Computed values

1. RaNiC₂ (space group No. 91): r2SCAN+rVV10 net moment 0.00 μB per atom
2. GaSeI (space group No. 29): r2SCAN+rVV10 net moment 0.00 μB per atom
3. Ge15As8Te3Br (space group Pm-3n): r2SCAN+rVV10 net moment 0.00 μB per atom
4. Cs₇TlSbTe₄F₂₃ (space group No. 1): r2SCAN+rVV10 net moment 0.00 μB per atom
5. NiCr2O4 (space group Imma): r2SCAN+U (remark: the magnetic order is undecided) net moment 0.00 μB per atom [measured: NiCr2O4 (spinel): saturation moment per atom 0.0471 μB (4.2 K, at 10 kOe)]
6. InRh3Te2S3 (space group P212121): r2SCAN+rVV10 net moment 0.00 μB per atom
7. CsNbTe₃ (space group No. 194): r2SCAN+rVV10 net moment 0.00 μB per atom
8. CsRb₃V₄F₁₂ (space group No. 229): r2SCAN+U net moment 0.00 μB per atom
9. W₃₅C₃₇ (space group No. 187): r2SCAN net moment 0.00 μB per atom
10. Ca₅Si₂O₈F₂ (space group No. 14): r2SCAN net moment 0.00 μB per atom
11. ReOsB₃ (space group No. 58): r2SCAN net moment 0.00 μB per atom
12. Mg₆TiO₈ (space group No. 225): HSE06 net moment 0.00 μB per atom